Computed values

Zn_Au (site 1 of 3) in AuCuSn₂ [R3, No. 146] (substituted fraction x = 1/6) was studied in DFT-PBEsol, where its electronic density of states near the Fermi level (within about 0.4 eV) equals 0.347 states/eV per atom.
Within BLYP, Ag_Ir in IrRh₂ [P3̄m1, No. 164] (11.1% silver-substituted, -1.6% equibiaxial strain in (0001) ∥ cubic {111}) is found to have an electronic density of states near the Fermi level (within about 0.4 eV) of 1.298 states/eV per atom.
Ga substituting for Si in NbSiC2 [R3m] (1 in 7) was studied in DFT-PBEsol, where its electronic density of states near the Fermi level (within about 0.4 eV) equals 0.371 states/eV per atom.
Within DFT-PBEsol, ordered In₀.₃₇₅Ga₀.₁₂₅Al₀.₅ [Pm, No. 6] is found to have an electronic density of states near the Fermi level (within about 0.4 eV) of 0.404 states/eV per atom.
Within DFT-PBE, 1T'-tantalum ditelluride is found to have an electronic density of states near the Fermi level (within about 0.4 eV) of 0.375 states/eV per atom.
Within DFT-PBE, tetragonal WSi2 [I4/mmm] is found to have an electronic density of states near the Fermi level (within about 0.4 eV) of 0.137 states/eV per atom.
Neutral Hᵢ in ordered Sn₀.₂₅Ge₀.₇₅ [P3m1, No. 156] (36-site supercell) was studied in DFT-r2SCAN, where its electronic density of states near the Fermi level (within about 0.4 eV) equals 0.128 states/eV per atom.
W substituting for Hf (site 2 of 3) in Hf5Zr [P-6m2] (1 in 20) was studied in DFT-r2SCAN, where its electronic density of states near the Fermi level (within about 0.4 eV) equals 0.888 states/eV per atom.
Within DFT (LDA), MoNbSe₄ [P6̄m2, No. 187] is found to have an electronic density of states near the Fermi level (within about 0.4 eV) of 0.399 states/eV per atom.
Within DFT (LDA), CoAuSi₂ [Pmn2₁, No. 31] (remark: doubtful: the average over energy may be far from the value at the Fermi level itself, and can even change the other way) is found to have an electronic density of states near the Fermi level (within about 0.4 eV) of 0.362 states/eV per atom.
Within DFT-PBE, HfTi₅N₆ [C2/m, No. 12] is found to have an electronic density of states near the Fermi level (within about 0.4 eV) of 0.410 states/eV per atom.
Within DFT (LDA), Sb_Si (next to 1 Si and 3 Sn) in ordered Sn₀.₁₂₅Ge₀.₆₂₅Si₀.₂₅ [R3m, No. 160] (25% Sb doping) is found to have an electronic density of states near the Fermi level (within about 0.4 eV) of 0.201 states/eV per atom.
Within LAK, BaSrZrRuO6 [F-43m] is found to have an electronic density of states near the Fermi level (within about 0.4 eV) of 0.231 states/eV per atom, a spin polarization around the Fermi energy of -99.85 % and a largest single-site spin moment (m_max) of 1.502 μ_B.
Within DFT-PBE, Se substituting for S in a sheet of TaS2 (1 in 24) is found to have an electronic density of states near the Fermi level (within about 0.4 eV) of 0.444 states/eV per atom.
Neutral Cᵢ in A15 Ta₃Ge (32-site supercell) was studied in r²SCAN+SOC, where its electronic density of states near the Fermi level (within about 0.4 eV) equals 0.640 states/eV per atom.
Within TPSS, a neutral C interstitial in TaGe2 [P3212] (27-atom cell) is found to have an electronic density of states near the Fermi level (within about 0.4 eV) of 0.318 states/eV per atom.
TaMo5 [P4/mmm] was studied in optB88-vdW, where its electronic density of states near the Fermi level (within about 0.4 eV) equals 0.567 states/eV per atom.
Within GFN1-xTB (tight binding), Te_Se in ordered TiSe₀.₅S₀.₅ [Imm2, No. 44] (12.5% Te doping) is found to have an electronic density of states near the Fermi level (within about 0.4 eV) of 3.299 states/eV per atom.
Within DFT-PBEsol, As_Ge (site 3 of 3) in ordered Pd₂Ge₀.₅Si₀.₅ [P6̄, No. 174] (substituted fraction x = 1/6) is found to have an electronic density of states near the Fermi level (within about 0.4 eV) of 0.224 states/eV per atom.
Within DFT-PBE, MgMnN₂ [I4̄2d, No. 122] (remark: doubtful) is found to have an electronic density of states near the Fermi level (within about 0.4 eV) of 0.612 states/eV per atom.
Within DFT-PBE, CSi₃ [P4̄m2, No. 115] is found to have an electronic density of states near the Fermi level (within about 0.4 eV) of 0.098 states/eV per atom.
Within PW91, Cl_O in pyrite-type ruthenium dioxide (substituted fraction x = 1/16) (remark: doubtful: the average over energy may be far from the value at the Fermi level itself, and can even change the other way) is found to have an electronic density of states near the Fermi level (within about 0.4 eV) of 0.497 states/eV per atom.
Sr_La (next to 3 Au and 4 Pt) in La₂PtAu [Amm2, No. 38] (25% Sr doping) was studied in DFT-PBEsol, where its electronic density of states near the Fermi level (within about 0.4 eV) equals 0.721 states/eV per atom.
Ag₅NiSn₂ [Pmm2, No. 25] was studied in DFT-PBE, where its electronic density of states near the Fermi level (within about 0.4 eV) equals 0.352 states/eV per atom.